DFT results

Q: What does r²SCAN give for TiMo<sub>3</sub>N<sub>4</sub> (Pm-3m, no. 221)?
A: The heat of formation is -0.56 eV/atom.

Q: What does r²SCAN give for Pb<sub>4</sub>RhSb<sub>3</sub>O<sub>13</sub> (R3m, no. 160)?
A: The heat of formation is -1.44 eV/atom.

Task: estimate the r²SCAN result for Co<sub>3</sub>GaGe<sub>2</sub> (P6/mmm, no. 191).
Answer: heat of formation -0.12 eV/atom

Q: What does r2SCAN+U give for Ba<sub>3</sub>Mo<sub>2</sub>O<sub>7</sub> (I4/mmm, no. 139)?
A: The heat of formation is -2.69 eV/atom.